{"formula": "CaTlSbBr6", "sg": "P312, #149", "xc": "PET-OMAD-S (machine-learned potential)", "bulk modulus [GPa]": 15}